Within r²SCAN ΔSCF on r²SCAN+rVV10 geometries, a surface Hf atom (bonded to 6 O, and to N of the adsorbate; 0.6 Å below the adsorbate-free surface's top heavy atom) beside intact adsorbed HfCp(NMe2)3 on clean m-HfO2(001) (adsorbed at an areal density of 0.95/nm²) (remark: its lab check passed, but had no case like this; the surface is metastable, as it has a lower form; partly dissociated, with a bond stretched by over 18%; a bond of the surface opens; less sure for a transition metal in a compound) is found to have a ΔE_B(Hf 4f7/2) relative to the substrate line of -0.21 eV, an initial-state term of ΔE_B(Hf 4f7/2) relative to the substrate line of -0.16 eV and a relaxation contribution to the Hf 4f7/2 chemical shift with respect to the substrate peak of -0.05 eV.

An O atom (neighbours Ga at 1.82 Å (which has 4 O), Zn at 1.93 Å (5 O), In at 2.21 Å (6 O)) in a-InGaZnO (In:Ga:Zn = 1:1:2) (melt-quench model no. 6, without defects, 1 eV smearing, energy calibration from the experimental ZnO peak position) was studied in r²SCAN with a full core hole (remark: such values missed their lab check; a learned potential made the glass), where its photon energy at which the O K-edge absorption cross section first reaches 0.25 Mb equals 531.84 eV, its O K-edge XAS centroid (528–548 eV) equals 538.30 eV, its O K-edge XANES peak energy (peak 1 of 2) equals 533.7 eV and its O K-edge NEXAFS peak energy (2nd peak out of 2) equals 536.6 eV.

Within PBEsol on r²SCAN geometries, Zn migration by the vacancy mechanism in V2AlC (P63/mmc) (on Al's site, paired with a vacancy of Al) (remark: the same calculation in r2SCAN missed its lab check) is found to have an activation energy for diffusion with a frozen-in vacancy concentration of 0.84 eV.

Si/Sn co-doped orthorhombic Pbcn HfO2 with 3.12% Si and 3.12% Sn on the cation sites (σ = 0, single SQS configuration, Hf30SiSnO64) was studied in DFT-PBEsol (remark: not checked against measurements), where its shortest edge length of the pseudo-cubic unit cell equals 4.886 Å, its length of the middle pseudocubic axis equals 5.171 Å and its longest edge of the pseudocubic cell equals 5.681 Å.